Computed values

Task: estimate the transition-state theory on HSE06-D3(BJ)//r²SCAN+rVV10 result for the reaction Mo(NtBu)2(NMe2)* + H2 → MoH(NtBu)(NHtBu)(NMe2)* on a-SiO₂ (4.1 OH/nm²) after the reaction O-H* + Mo(NtBu)2(NMe2)2 → O-Mo(NtBu)2(NMe2)* + HNMe2 (surface cell area 1.45 nm², p = 10 Pa) (remark: not checked against measurements; one patch of a glass that a learned potential made; the product can fall back, so it assumes a further step that takes 1 s; the slab has a lower form; with estimated vibrations).
Answer: lg(r_net / s⁻¹) per site, competing pathways excluded, T = 150 °C -15.2, lg(r_net / s⁻¹) per site, competing pathways excluded, T = 250 °C -14.4, lg(r_net / s⁻¹) per site, competing pathways excluded, T = 350 °C -13.9 and lg(r_net / s⁻¹) per site, competing pathways excluded, T = 450 °C -13.6